| Compound | Symmetry | Case | Theory | Result |
|---|---|---|---|---|
| TiZr$_2$Sr$_3$O$_9$ | Cmmm, no. 65 | - | r2SCAN+SOC | directionally averaged hole effective mass (harmonic mean) 1.432 mₑ |
| TiLaO$_2$S | P4/mmm, no. 123 | - | DFT-PBE | volume per atom 15.4 A^3/atom |
| Ni3Cd2Ga | P4/mmm | - | DFT-PBEsol | near-Fermi-level density of states (DOS, window half-width ≈ 0.2 eV) 0.502 states/eV per atom |
| CdSnO3 | C2/m | +2% biaxial strain in the (001) plane | DFT (LDA) | average in-plane stress (tensile positive) 3.985 GPa |